DFT results

[r²SCAN+rVV10] cubic CoO (Fm-3m, no. 225): magnetic moment = 0.00 μ_B/atom
[RPBE] (001)-oriented TaSiAs surface (P4/nmm, no. 129), slab: large: RPBE adsorption energy of F = 0.10 eV
[r²SCAN+rVV10] CaHf15O31 (P1, no. 1): rigidity modulus = 95 GPa, Young's modulus of elasticity = 246 GPa
[r2SCAN] Ti3MoIr2 (Cmmm, no. 65): formation energy per atom = -0.81 eV per atom